First-principles data

Ba2La3Sn4 (P21/c) | r2SCAN meta-GGA | EFG V_zz (Ba) 7.60 ×10²¹ V/m² | asymmetry parameter of the electric field gradient at Ba 0.37 | magnitude of the Ba quadrupole coupling constant 43.4 MHz | highest ν_NQR(Ba) 22.2 MHz
HfS2Br2 (P-1) | r2SCAN+rVV10 | EFG V_zz (Hf) -3.34 ×10²¹ V/m² | asymmetry parameter of the electric field gradient at Hf 0.30 | magnitude of the Hf quadrupole coupling constant 272 MHz | highest ν_NQR(Hf) 57.7 MHz
Pb(N3)Br (Pnma) | r2SCAN meta-GGA | EFG V_zz (Pb) 7.27 ×10²¹ V/m² | asymmetry parameter of the electric field gradient at Pb 0.70 | EFG V_zz (Br) -10.3 ×10²¹ V/m² | asymmetry parameter of the electric field gradient at Br 0.08 | magnitude of the Br quadrupole coupling constant 76.5 MHz | highest ν_NQR(Br) 38.3 MHz
ScNi2Zn2 (C2/m) | r2SCAN meta-GGA | EFG V_zz (Sc) 3.77 ×10²¹ V/m² | asymmetry parameter of the electric field gradient at Sc 0.27 | magnitude of the Sc quadrupole coupling constant 20.1 MHz | highest ν_NQR(Sc) 4.27 MHz | EFG V_zz (Ni) 1.61 ×10²¹ V/m² | asymmetry parameter of the electric field gradient at Ni 0.35